Task: estimate the DFT (LDA) result for the (10-10) surface of Hf5In (space group P-62m) (9.4 Å film).
Answer: vacuum work function 2.97 eV